EuPt2Sb (P63/mmc, No. 194)
functional: r²SCAN
largest atomic moment: 6.68 μB
magnetisation: 0.92 T
size of the spin polarisation at Fermi level: 67 %
lead of parallel spins over the best other order: -5 meV per magnetic atom

As3LaZn3 (P63/mmc, No. 194)
functional: PBE
formation energy: -0.58 eV/atom

Li9N8Ta3 (P-3m1, No. 164)
functional: r²SCAN
volume: 9.2 Å³/atom

CsF12Ni3 (P-1, No. 2)
functional: r2SCAN+U
largest atomic moment: 1.00 μB
magnetisation: 0.05 T

InMo4S8 (F-43m, No. 216)
functional: r²SCAN
theoretical band gap: 0.44 eV

N2S3Tm4 (C2/m, No. 12)
functional: HSE06
remark: 4f levels left out
theoretical band gap: 2.34 eV

AuCa2Ge2Zn (Pmc21, No. 26)
functional: PBE
density: 5.99 g/cm³
energy above competing phases: 39 meV/atom
cohesive energy: 3.17 eV/atom
states at Fermi level: 0.42 per eV per atom

BaF6KY (P-6, No. 174)
functional: HSE06
theoretical least direct gap: 9.01 eV
density: 4.60 g/cm³

La2ZnNiO5 (Ima2)
functional: r2SCAN+U
volume: 13.7 Å³/atom

ordered SrMnSb0.5As1.5 (Imm2, No. 44)
functional: r2SCAN+rVV10
density: 5.45 g/cm³
energy above competing phases: -15 meV/atom
cohesive energy: 3.77 eV/atom

CdF3Tl (R3m, No. 160)
functional: r²SCAN
formation energy: -2.25 eV/atom

Li3O4RbSi (P2, No. 3)
functional: r²SCAN
formation energy: -2.37 eV/atom